Computed values

When the gas-phase dissociative electron attachment e⁻ + SnMe(NH2) → Sn(NH2)⁻ + CH3 is calculated with PBE0-D3(BJ)//ωB97X-D3(BJ) (remark: not checked against measurements), the thermochemical threshold energy at 0 K is 1.78 eV. When the gas-phase dissociative electron attachment e⁻ + GeH2(vinyl) → GeH(vinyl)⁻ + H is calculated with CCSD(T)//ωB97X-D3(BJ) (remark: not checked against measurements), the thermochemical threshold energy at 0 K is 1.34 eV. When the gas-phase dissociative ionization e⁻ + AlEtCl → AlCl + C2H5⁺ + 2 e⁻ is calculated with CCSD(T)//ωB97X-D3(BJ) (remark: not checked against measurements), the thermochemical threshold energy at 0 K is 9.29 eV. We ran PBE0-D3(BJ)//ωB97X-D3(BJ) on the dissociative attachment process e + IrO2(OH) → O⁻ + IrO(OH) in the gas phase (remark: not checked against measurements) and found that its thermochemical threshold energy at 0 K is 3.14 eV. When dissociative ionization of gaseous SeF3 into SeF2 + F⁺ + 2 e⁻ by electron impact is calculated with PBE0-D3(BJ)//ωB97X-D3(BJ) (remark: not checked against measurements), the thermochemical threshold energy at 0 K is 20.18 eV. When the gas-phase electron-impact dissociative ionization e + AsS2 → AsS⁺ + S + 2e is calculated with B2GP-PLYP-D3(BJ)//ωB97X-D3(BJ) (remark: not checked against measurements), the thermochemical threshold energy at 0 K is 10.40 eV. We ran CCSD(T)//ωB97X-D3(BJ) on the gas-phase dissociative ionization e⁻ + AsMe2(SMe) → AsMe2⁺ + SMe + 2 e⁻ (remark: not checked against measurements) and found that its thermochemical threshold energy at 0 K is 10.47 eV. We ran B2GP-PLYP-D3(BJ)//ωB97X-D3(BJ) on the gas-phase dissociative ionization e⁻ + Ir(CO)3 → Ir(CO)2 + CO⁺ + 2 e⁻ (remark: not checked against measurements) and found that its thermochemical threshold energy at 0 K is 15.54 eV. We ran CCSD(T)//ωB97X-D3(BJ) on the dissociative attachment process e + Si(SiH3)F3 → F⁻ + Si(SiH3)F2 in the gas phase (remark: not checked against measurements) and found that its thermochemical threshold energy at 0 K is 3.56 eV. We ran CCSD(T)//ωB97X-D3(BJ) on the reaction ZnH(CF3)(g) + e⁻ → ZnH(g) + CF3⁻(g) (remark: not checked against measurements) and found that its thermochemical threshold energy at 0 K is 1.55 eV. When the gas-phase dissociative electron attachment e⁻ + Hf(NMe2)2(OiPr) → Hf(NMe2)(OiPr)⁻ + NMe2 is calculated with ωB97M-V//ωB97X-D3(BJ) (remark: not checked against measurements), the thermochemical threshold energy at 0 K is 3.61 eV. We ran PBE0-D3(BJ)//ωB97X-D3(BJ) on the gas-phase dissociative ionization e⁻ + Mg(iPr)Cl → Mg(iPr) + Cl⁺ + 2 e⁻ (remark: not checked against measurements) and found that its thermochemical threshold energy at 0 K is 17.65 eV. We ran r2SCAN-D4//ωB97X-D3(BJ) on the gas-phase dissociative ionization e⁻ + GaMe3(NH3) → GaMe3⁺ + NH3 + 2 e⁻ (remark: not checked against measurements) and found that its thermochemical threshold energy at 0 K is 9.04 eV. When the gas-phase electron-impact dissociative ionization e + BCl2(NH3) → BCl(NH3)⁺ + Cl + 2e is calculated with PBE0-D3(BJ)//ωB97X-D3(BJ) (remark: not checked against measurements), the thermochemical threshold energy at 0 K is 10.94 eV. We ran ωB97M-V//ωB97X-D3(BJ) on gas-phase negative ion formation via e⁻ + WOI2 → WOI⁻ + I (remark: not checked against measurements; a ground state's spin is unsure) and found that its thermochemical threshold energy at 0 K is 1.26 eV. When the gas-phase dissociative electron attachment e⁻ + RhO(OH) → Rh(OH)⁻ + O is calculated with ωB97M-V//ωB97X-D3(BJ) (remark: not checked against measurements; a ground state's spin is unsure; spin-contaminated), the thermochemical threshold energy at 0 K is 2.93 eV.